Calculated properties

interstitial C at the asymmetric 52.2° grain boundary (3 -4 0)/(2 -11 10) (Σ75) in bcc Mo, site ranked 3 of 140 from the most stable by a learned potential, 0.67 solute atoms per nm² by r²SCAN + Landauer transport (remark: this method missed its lab check on pure metals' clean boundaries) → solute-induced increase in specific grain boundary resistance 0.024 fΩ m², RA 0.969 fΩ m², R̄ (incident from (3 -4 0) grain) 53.6 %, R̄ (incident from (2 -11 10) grain) 52.9 %, specific Landauer conductance (per unit area) 0.5501 ×10¹⁵ S/m²